sapphire (alumina), Sc-for-Al substitution, in the growth that favours it most by r2SCAN with HSE06 band edges → formation energy with the Fermi level at midgap 1.06 eV
triclinic rubidium magnesium mercury iodide (Rb₂MgHgI₆) (P1, No. 1) by r2SCAN+rVV10 → Hg quadrupolar coupling constant C_Q (absolute value) 238 MHz, Hg NQR frequency ν_NQR (highest line) 129 MHz
AgFeO4 (P-1) by HSE06 hybrid DFT → calculated E_g^dir 0.87 eV
Rb3Ag2CuCl8 (C2/m) by r2SCAN+U+rVV10 → atomic volume 27.6 Å³/atom
tetragonal lanthanum rhodium iridium germanide (LaRhIrGe₂) (I4̄m2, No. 119), 193Ir Mössbauer parameters by r2SCAN meta-GGA → Ir quadrupole splitting -1.06 mm/s, principal component of the electric field gradient at the iridium site -6.88 ×10²¹ V/m², quadrupole asymmetry parameter for iridium 0.00
tetragonal intermetallic Ti₄RhIr (P4/mmm, No. 123) by r2SCAN meta-GGA → principal component of the electric field gradient at the iridium site -10.8 ×10²¹ V/m², quadrupole asymmetry parameter for iridium 0.00, Ir quadrupolar coupling constant C_Q (absolute value) 212 MHz, Ir NQR frequency ν_NQR (highest line) 106 MHz
monoclinic intermetallic Zr₄Mn₂In₅ (P2/m, No. 10) by r2SCAN + spin-orbit coupling → anisotropy constant K 0.034 MJ/m³, anisotropy energy E_ani 0.025 meV per magnetic atom
Al0.4375Ga0.5625As0.75P0.25/In0.4375Al0.5625P on GaAs(001) by HSE06 + spin-orbit coupling → conduction band offset of the second layer with respect to the first layer -0.126 eV
tetragonal intermetallic YPdPt₂ (P4/mmm, No. 123) by r2SCAN meta-GGA → principal component of the electric field gradient at the platinum site -13.5 ×10²¹ V/m², quadrupole asymmetry parameter for platinum 0.14
SiO₂ (100) [I4̄2d]/AlGaAs₂ (100) [P4̄m2] [zincblende (110)] by r2SCAN+rVV10 → interface separation energy 1.26 J m-2, interface dipole (ID) 0.08 eV
LaCuS2 (P21/c), Co on Cu's site by DD-RSH-CAM → donor level (+1/0) above E_v 2.05 eV, donor level (+1/0) below E_c 0.41 eV
amorphous Si3N4, Os on Si's site by HSE06 hybrid DFT (remark: this method missed its lab check in oxides; a learned potential made the glass; often inside a band) → standard deviation over sites of the vertical charge transition level above the VBM, charge -1 to -2 0.54 eV
BiSb3Te6 (Cm), holes by r2SCAN + spin-orbit coupling (remark: The undoped crystal's own electrons and holes change the coefficient by 10 μV/K or more up to 10¹⁸ per cm³ at 300 K, up to 10¹⁹ at 600 K and up to 10²⁰ at 900 K, and the second set's often at heavier doping and lower temperature too. Those values hang on the gap, and on giving electrons and holes the same relaxation time. r2SCAN usually makes a gap too narrow. HSE06 gives these bands a gap of 0.12 eV) → thermopower at 300 K for a doping level of 1e+21 cm⁻³ 27 uV/K
cubic intermetallic Ba₁₂MgAu₆ (Im3̄, No. 204) by r2SCAN meta-GGA → Mg quadrupolar coupling constant C_Q (absolute value) 0.841 MHz, Mg NQR frequency ν_NQR (highest line) 0.251 MHz, principal component of the electric field gradient at the gold site 21.3 ×10²¹ V/m², quadrupole asymmetry parameter for gold 0.65, Au quadrupolar coupling constant C_Q (absolute value) 282 MHz, Au NQR frequency ν_NQR (highest line) 151 MHz
monoclinic intermetallic Pd₆PtAu₂ (C2/m, No. 12), 197Au Mössbauer parameters by r2SCAN meta-GGA → Au quadrupole splitting -0.12 mm/s, principal component of the electric field gradient at the gold site -1.12 ×10²¹ V/m², quadrupole asymmetry parameter for gold 0.13
CaAs2O6 (P-31m), As vacancy by r2SCAN with HSE06 band edges → double donor level (+2/+1) above E_v 0.60 eV, donor level (+1/0) above E_v 1.47 eV
CaSn2S3 (I4/mmm) by HSE06 + spin-orbit coupling → intrinsic c-axis thermopower at 900 K -7 uV/K
WMoSe4 (P-6m2) by HSE06 + spin-orbit coupling → Seebeck coefficient along a at zero doping and T = 600 K 67 uV/K
zinc-blende InP (F-43m), interstitial Al by HSE06 hybrid DFT → triple donor level (+3/+2) above E_v 0.74 eV, triple donor level (+3/+2) below E_c 0.67 eV, double donor level (+2/+1) above E_v 1.13 eV, double donor level (+2/+1) below E_c 0.29 eV, donor level (+1/0) above E_v 1.42 eV, donor level (+1/0) below E_c 0.00 eV
monoclinic As₂Fe₂H₂O₁₀Pb (C2/m, No. 12), at 300 K by r2SCAN+U → heat-capacity-weighted anharmonic linewidth (% of frequency) 3.0
orthorhombic intermetallic Zr₂Cr₃Ir (Cmcm, No. 63), 193Ir Mössbauer parameters by r2SCAN meta-GGA → Ir quadrupole splitting -2.02 mm/s, principal component of the electric field gradient at the iridium site -11.6 ×10²¹ V/m², quadrupole asymmetry parameter for iridium 0.90
tetragonal calcium manganese nickel arsenide (Ca₂MnNi₄As₃) (P4̄m2, No. 115) by r2SCAN + spin-orbit coupling → anisotropy constant K 0.055 MJ/m³, anisotropy energy E_ani 0.055 meV per magnetic atom
monoclinic intermetallic La₃AgSn (C2/m, No. 12) by r2SCAN meta-GGA → principal component of the electric field gradient at the silver site 5.34 ×10²¹ V/m², quadrupole asymmetry parameter for silver 0.39, principal component of the electric field gradient at the tin site 12.5 ×10²¹ V/m², quadrupole asymmetry parameter for tin 0.34
SiO₂ (100) [I4̄2d]/LaCuOSe (100) [P4/nmm] by r2SCAN+rVV10 → interface separation energy 0.74 J m-2, interface dipole (ID) 2.00 eV
Pnma BiF3(101) on P42/mbc PdSe(110) by r2SCAN+rVV10 → interface separation energy 0.17 J m-2, interface dipole (ID) 0.39 eV
orthorhombic intermetallic Y₃Pt₂Al₃ (Pnma, No. 62) by r2SCAN meta-GGA → principal component of the electric field gradient at the platinum site 15.4 ×10²¹ V/m², quadrupole asymmetry parameter for platinum 0.23
monoclinic intermetallic Ba₄Zn₃Ga₂ (C2/m, No. 12) by r2SCAN meta-GGA → net magnetic moment μ 0.00 μ_B/atom
tetragonal copper indium sulfide (CuIn₂S₄) (I4̄, No. 82) by HSE06 hybrid DFT → calculated band gap 0.38 eV
rhombohedral intermetallic Sr₂Ir₃Sn (R3̄m, No. 166) by r2SCAN meta-GGA → principal component of the electric field gradient at the iridium site -18.1 ×10²¹ V/m², quadrupole asymmetry parameter for iridium 0.05
orthorhombic intermetallic SrAu₂Ga₅ (Immm, No. 71), 197Au Mössbauer parameters by r2SCAN meta-GGA → Au quadrupole splitting 0.91 mm/s, principal component of the electric field gradient at the gold site 8.48 ×10²¹ V/m², quadrupole asymmetry parameter for gold 0.30
orthorhombic intermetallic NbPtAu (Cmcm, No. 63), 197Au Mössbauer parameters by r2SCAN meta-GGA → Au quadrupole splitting -0.42 mm/s, principal component of the electric field gradient at the gold site -3.54 ×10²¹ V/m², quadrupole asymmetry parameter for gold 0.90
monoclinic Cl₆NaTe (C2/m, No. 12) by HSE06 hybrid DFT → calculated band gap 0.90 eV